* Hf1 N2 Zn1 (I-42d): PET-OMat-S (machine-learned potential) (remark: without LO-TO splitting) highest optical phonon frequency at Γ 733 1/cm
* Hf1 Nb5 (C2/m), under uniaxial strain of -1.5% in the [100] direction, other dimensions fixed: r2SCAN+SOC density of states N(E) averaged over approximately EF ± 0.2 eV 1.394 states/eV per atom
* Al1 Fe2 (I4/mcm): DFT-PBEsol (remark: without LO-TO splitting) highest optical phonon frequency at Γ 568 1/cm
* GaAl2P2As (I-4m2), +4.5% uniaxial strain along [110]: DFT-HSE06 calculated band gap 2.0 eV
* CdMg2SeTe2 (C222): DFT-r2SCAN ΔHf -0.9 eV atom⁻¹
* L12 VCo3: HSEsol calculated band gap 0.0 eV
* ZrTaAl (Imma): r2SCAN+SOC ΔHf -0.3 eV atom⁻¹
* S3 Sc2 (C2/m), under uniaxial strain of -2.25% in the [010] direction, other dimensions fixed: DFT-PBEsol calculated band gap 0.9 eV [experiment: unstrained S3 Sc2 (Fddd): band gap = 2.8 eV]
* O6 Pb1 Sc2 Sn1 (R3): DFT-HSE06 V/N 13 Å^3/atom
* NbCo5 (F-43m), at 6 GPa: PBEsol+DMFT largest long-lived d-shell local moment in the paramagnetic state 1.301 μB, largest unscreened (instantaneous) d-shell local moment 1.751 μB, quasiparticle mass renormalisation 2.518
* Al3 As3 Ga1 N1 (P3m1): DFT-HSE06 calculated band gap 0.2 eV
* RbNaCdSe2 (I-4m2): PBEsol+D3 calculated direct gap Eg,dir 1.117 eV